Simulation summary

With DFT-r2SCAN, we obtain for an O atom (bonded to 4 Ga; to 3 Ga without the defect; 3.63 Å from the defect) at interstitial H (charge -1; as H on metal; nearest metals Ga at 1.7 Å, Ga at 1.8 Å, Ga at 2.3 Å, Ga at 2.8 Å and In at 3.3 Å) in a-InGaO (In:Ga = 1:5) (remark: not checked against measurements; a learned potential made the glass; usually not the lowest form at this charge; without the cell's charged background, about 0.2 eV higher per unit of positive charge; with the core hole its sign may differ) an initial-state oxygen 1s core-electron binding energy minus its mean value in the film without defects of 0.09 eV and an initial-state chemical shift of the O 1s XPS binding energy from the same atom's defect-free value of -0.25 eV.
Calculations on gaseous Mo(O2CH)⁻ (septet, anion of: (formato)molybdenum) with ωB97X-D3(BJ) (remark: a ground state's spin is unsure) yield a zero point energy (ZPE) of 0.608 eV, a harmonic wavenumber of the lowest-frequency vibration of 86 1/cm and a highest harmonic vibrational frequency of 2877 1/cm.
With PBEsol ΔSCF on r2SCAN geometries, we obtain for the Cl_O–N_O center in β-Ga2O3 (charge 0, on the O site with 3 Ga at 1.84 to 1.94 Å and the O site with 4 Ga at 1.87 to 2.07 Å, atom: N with 4 Ga at 1.87 to 1.96 Å, part of the defect) (remark: such values missed their lab check) a N 1s core-level shift with respect to N_O in the -1 charge state of 0.66 eV.
Calculations on BaLi2Mg2Si2 in R-3m, No. 166 (r2SCAN-optimized geometry) with r2SCAN + Boltzmann transport with a constant mean free path (remark: this method missed its lab check; its Fermi surface is small, so slight doping could change this greatly; it has a gap, or nearly one, in some functional, so may be no metal; the bands' parts of the mean Hall coefficient nearly cancel, so unequal scattering could change even its sign) yield an apparent carrier concentration from the magnitude of the mean Hall coefficient at 295 K of 0.0996 ×10²² cm⁻³ and a Hall-effect mobility at 295 K per nm of carrier mean free path of 2.20 cm² V⁻¹ s⁻¹.
With transition-state theory on CCSD(T)//PBE0-D3(BJ), we obtain for the gas-phase reaction AlH3 + NH3 → AlH2(NH2) + H2 (remark: not checked against measurements; the barrier from the reactants' complex may be much higher) a log10 of the effective first-order rate constant in s⁻¹ for 100 Pa of coreactant at 200 °C of 2.4, a log10 of the effective first-order rate constant in s⁻¹ for 100 Pa of coreactant at 300 °C of 2.6 and a log10 of the effective first-order rate constant in s⁻¹ for 100 Pa of coreactant at 400 °C of 2.7.
With r2SCAN+rVV10, we obtain for α-cristobalite SiO2(101) with a single-silanol density of 4.9 nm⁻², after 4.9 nm⁻² of OH were swapped for Cl (1.63 nm² surface cell) a ΔE_vac vs. the unmodified surface (referenced to the potential deep in the slab) of 0.62 eV.
Calculations on the reaction OH* + AcOH → OAc* + H2O (AcOH = acetic acid) on amorphous MoO3 slab with a surface OH density of 4.1 per nm², modeling the native oxide on molybdenum (1.46 nm² surface unit cell, gas-phase pressure of 10 Pa) with transition-state theory on ωB97M-V//r2SCAN+rVV10 (remark: not checked against measurements; one patch of a glass that a learned potential made) yield an E_A (Arrhenius) for volatile product desorption at 250 °C of 0.43 eV and a log10 of the rate coefficient for desorption of the gaseous product in s⁻¹ at 250 °C of 12.5.
With CCSD(T)//ωB97X-D3(BJ), we obtain for gaseous HfI3 (name: hafnium triiodide) (remark: not checked against measurements) a vertical IE of 7.31 eV and an adiabatic ionization energy of 7.27 eV.
Calculations on the reaction N-H* + WCl5 → N-WCl4* + HCl at a full inhibitor layer of acetylacetone (enol) (bound by Hacac + NH2* → C5H7O2* + NH3; 3.4 per nm²) on amorphous Si3N4 with 4.3 NH2 and 4.3 NH per nm² (1.16 nm² cell, gas at 10 Pa) with transition-state theory on optB88-vdW//r2SCAN+rVV10 (remark: not checked against measurements; a structure isn't fully relaxed; from a constrained structure, not a true saddle; its edge-sharing tetrahedra may be unusually reactive; one patch of a glass that a learned potential made; other bonds change too; the slab has a lower form; with estimated vibrations) yield a log10 k_fwd (k_fwd in s⁻¹, adsorbed reactant) at 400 °C of -20.5.
Calculations on Zn substituting for one Cu atom at a depth of 4.1 Å in Cu(111) with RPBE on rescaled rev-vdW-DF2 geometries (remark: the same calculation in rev-vdW-DF2 missed its lab check on pure metals) yield a substitutional formation energy E_form (Zn supplied by solid zinc, Cu removed to solid copper) of -0.21 eV.
Calculations on Si on C's site at the triple Shockley stacking fault (5,3) on (0001) in SiC in P63mc (4H polytype, Zhdanov numbers counted towards the Si face, charge 0, relative to its cubic site in the bulk) with HSE06 on r2SCAN geometries (VASP) (remark: not checked against measurements) yield an E_site at d = 0.9 Å from the fault center (cation-face side, cubic layer) of 0.006 eV and a site energy E_site in cubic (ABC) stacking at a distance of 1.6 Å from the central plane of the fault in the anion-face direction of 0.030 eV.
Calculations on the gas-phase dissociative electron attachment e⁻ + Te(NHMe)2 → Te(NHMe)⁻ + NHMe with PBE0-D3(BJ)//ωB97X-D3(BJ) (remark: not checked against measurements) yield a reaction threshold energy from thermochemistry at 0 K of 0.45 eV.
With RPBE, we obtain for atomic Cl adsorbed on bare NiSi(010), in the setting Pnma, whose b is the shortest axis (θ = 0.89 nm⁻²) (remark: not checked against measurements; the thin slab distorts; the surface is metastable, as it has a lower form) an E_slab+ads − E_slab − E_ads,free of -3.43 eV and a ΔE_ads relative to ½ Cl2(g) of -2.13 eV.
With B3LYP-D4/C-PCM, we obtain for the first transition state in the aqueous cleavage of the Si-O bond of Si(OSiH3)3-OH (a cluster model of SiO2) by acid hydrolysis with H3O⁺ (3 further explicit waters, etchant at 1 mol/L, associative path; at this point: Si-O forms) a length of the Si–O bond to the leaving group of 1.760 angstrom, a magnitude of the imaginary wavenumber of 129 1/cm, an internuclear distance of the nascent Si–O bond of 2.297 angstrom and an angle θ between the incipient bond and the bond to the leaving group (LG) of 179 degrees.
With transition-state theory on ωB97M-V//r2SCAN+rVV10, we obtain for tetrakis(dimethylamido)hafnium adsorbed on a full inhibitor layer of iodoethane (bound by EtI → C2H5* + I*; 1.7 per nm²), less one molecule per cell, on a-HfO2 with a surface OH coverage of 6.7 per nm² (1.19 nm² surface unit cell, gas-phase pressure of 10 Pa) (remark: not checked against measurements; one patch of a glass that a learned potential made; with estimated vibrations) a common logarithm of the fraction of sites occupied by the intact molecule at equilibrium at 250 °C, disregarding reactions of -2.7.
With DFT-PBEsol, we obtain for B1 MgO with 8 substitutional Be on the Mg sublattice per 16-formula-unit supercell (one SQS supercell relaxed to zero stress, P1 symmetry, pseudocubic a ≤ b ≤ c) (remark: the same calculation in PBEsol on the r2SCAN+rVV10 structure missed its lab check; the rock-salt cell is probably only metastable) an optical relative permittivity parallel to a of 3.12, an ε_∞ along b of 3.17 and an optical-frequency dielectric constant for E ∥ c of 3.14.